With r2SCAN+U, we obtain for cubic perovskite rubidium cobalt fluoride a Rb RMS displacement per axis at 0 K of 0.045 Å, a Co RMS displacement per axis at 0 K of 0.040 Å and a F RMS displacement per axis at 0 K of 0.064 Å.
Calculations on CdZnSi₂P₄ (space group I-4) with DFT (r2SCAN) yield a Cd RMS displacement per axis at 0 K of 0.042 Å, a Zn RMS displacement per axis at 0 K of 0.047 Å, a Si RMS displacement per axis at 0 K of 0.048 Å and a P RMS displacement per axis at 0 K of 0.047 Å.
Calculations on Li₂VO(SO₄)₂ (space group I4cm) with r2SCAN+U yield a Li RMS displacement per axis at 0 K of 0.086 Å, a V RMS displacement per axis at 0 K of 0.045 Å, a S RMS displacement per axis at 0 K of 0.044 Å and an O RMS displacement per axis at 0 K of 0.067 Å.
Calculations on layered perovskite BaLa₂In₂O₇ with DFT (r2SCAN) yield a Ba RMS displacement per axis at 0 K of 0.039 Å, a La RMS displacement per axis at 0 K of 0.033 Å, an In RMS displacement per axis at 0 K of 0.032 Å and an O RMS displacement per axis at 0 K of 0.063 Å.
Calculations on rocksalt rubidium fluoride (space group Fm-3m) with DFT (r2SCAN) yield a Rb RMS displacement per axis at 0 K of 0.052 Å and a F RMS displacement per axis at 0 K of 0.075 Å.
Calculations on hambergite (Be₂(BO₃)(OH)) with DFT (r2SCAN) yield a Be RMS displacement per axis at 0 K of 0.058 Å, a H RMS displacement per axis at 0 K of 0.128 Å, a B RMS displacement per axis at 0 K of 0.051 Å and an O RMS displacement per axis at 0 K of 0.054 Å.
With r2SCAN+U, we obtain for selenate jarosite KFe₃(SeO₄)₂(OH)₆ a K RMS displacement per axis at 0 K of 0.060 Å, a Fe RMS displacement per axis at 0 K of 0.042 Å, a H RMS displacement per axis at 0 K of 0.135 Å, a Se RMS displacement per axis at 0 K of 0.037 Å and an O RMS displacement per axis at 0 K of 0.062 Å.
With r2SCAN+U, we obtain for A-site-ordered perovskite HoCu₃Fe₄O₁₂ (space group Im-3) a Ho RMS displacement per axis at 0 K of 0.038 Å, a Cu RMS displacement per axis at 0 K of 0.036 Å, a Fe RMS displacement per axis at 0 K of 0.038 Å and an O RMS displacement per axis at 0 K of 0.054 Å.
With DFT (r2SCAN), we obtain for L10 FeNi (space group P4/mmm) a Fe RMS displacement per axis at 0 K of 0.041 Å and a Ni RMS displacement per axis at 0 K of 0.040 Å.
With DFT (r2SCAN), we obtain for Cu₂In₂SeS₃ (space group C2) a Cu RMS displacement per axis at 0 K of 0.055 Å, an In RMS displacement per axis at 0 K of 0.041 Å, a Se RMS displacement per axis at 0 K of 0.043 Å and a S RMS displacement per axis at 0 K of 0.051 Å.
Calculations on YAlTiO₅ (space group Pbam) with DFT (r2SCAN) yield an Y RMS displacement per axis at 0 K of 0.035 Å, an Al RMS displacement per axis at 0 K of 0.042 Å, a Ti RMS displacement per axis at 0 K of 0.036 Å and an O RMS displacement per axis at 0 K of 0.053 Å.
With DFT (r2SCAN), we obtain for Sr₂LaPtO₆ (space group P2₁/c) a Sr RMS displacement per axis at 0 K of 0.043 Å, a La RMS displacement per axis at 0 K of 0.033 Å, a Pt RMS displacement per axis at 0 K of 0.026 Å and an O RMS displacement per axis at 0 K of 0.062 Å.
With DFT (r2SCAN), we obtain for Ba₂Mg₂CuP₃ (space group P6₃/mmc) a Ba RMS displacement per axis at 0 K of 0.039 Å, a Mg RMS displacement per axis at 0 K of 0.057 Å, a Cu RMS displacement per axis at 0 K of 0.051 Å and a P RMS displacement per axis at 0 K of 0.052 Å.
Calculations on zircon-type scandium arsenate with DFT (r2SCAN) yield a Sc RMS displacement per axis at 0 K of 0.041 Å, an As RMS displacement per axis at 0 K of 0.033 Å and an O RMS displacement per axis at 0 K of 0.058 Å.
With DFT (r2SCAN), we obtain for Y₃Sb₅O₁₂ (space group I-43m) an Y RMS displacement per axis at 0 K of 0.037 Å, a Sb RMS displacement per axis at 0 K of 0.034 Å and an O RMS displacement per axis at 0 K of 0.059 Å.
Calculations on Ca₂Mg₂As₂O (space group I4/mmm) with DFT (r2SCAN) yield a Ca RMS displacement per axis at 0 K of 0.050 Å, a Mg RMS displacement per axis at 0 K of 0.056 Å, an As RMS displacement per axis at 0 K of 0.041 Å and an O RMS displacement per axis at 0 K of 0.056 Å.